monoclinic In$_{2}$S$_{2}$Se in Cc by DFT-PBEsol -> lattice constant a 11.55 Å, lattice constant b 6.703 Å, lattice constant c 7.047 Å, β of the conventional cell 122.0 °
trigonal GaAlPAs in P3m1, neutral native As interstitial, 36-atom cell by AM05 -> calculated widest gap near the Fermi level 0.282 eV, calculated gap between filled and empty levels 0.000 eV
Co3NiSi8 in Cmmm by DFT-PBEsol -> density of states within about 0.4 eV of the Fermi level 0.265 states/eV per atom
LaSH in P4/nmm, (100) surface, 8.1 Å film by r2SCAN+SOC -> calculated smallest direct gap 1.660 eV
TiGeSi in F222, (110) surface, 6.4 Å film by DFT-PBE -> work function 4.62 eV
orthorhombic Ni$_{2}$GaSb (nickel gallium antimonide) in Pmn2$_{1}$, (100) facet, 7.3 Å film by DFT (LDA) -> work function 4.68 eV
monoclinic Hf$_{2}$Zr$_{3}$AlN$_{6}$ (hafnium zirconium aluminum nitride) in C2 by DFT (r2SCAN) -> density of states within about 0.4 eV of the Fermi level 0.218 states/eV per atom
zinc oxide (ZnO), (110) slab, about 10 Å thick by HSE06@PBE -> calculated smallest direct gap 2.699 eV
beta-tin, (110) facet, 8.2 Å film by MACE-MPA-0 (machine-learned potential) -> surface energy 0.46 J/m2; vs lab value: Sn (I41/amd): mean surface energy 0.685 J/m² (in Sn vapour, wire stretching)
trigonal YScAlN$_{3}$ (yttrium scandium aluminum nitride) in P3m1 by mBJ -> calculated widest gap near the Fermi level 1.254 eV, calculated gap between filled and empty levels 1.254 eV
RuPdGe2 in P21 by DFT-PBEsol (remark: doubtful) -> density of states within about 0.2 eV of the Fermi level 0.173 states/eV per atom
monoclinic ZrTiPt$_{2}$Si$_{4}$ (zirconium titanium platinum silicide) in Pm by rSCAN (remark: doubtful: it includes the strain energy of another functional's geometry) -> energy of formation -0.54 eV/atom
YCBr, C-site N in a sheet, 12.5% N by DFT-PBE (remark: doubtful) -> work function 4.53 eV
WMoS4 in Pmma, neutral W vacancy, 24-atom cell, from the pure elements by PET-OMat-S+D3(BJ) (machine-learned potential) -> defect formation energy 6.45 eV
tetragonal SiGe$_{5}$N$_{8}$ in I-4 by DFT-PBE (remark: doubtful) -> hole mass (harmonic mean over directions) 1.458 m_e
monoclinic dicopper tin trisulfide (Cu$_{2}$SnS$_{3}$) in Cc, (010) facet, 11.4 Å film by DFT (LDA) -> electron affinity 4.97 eV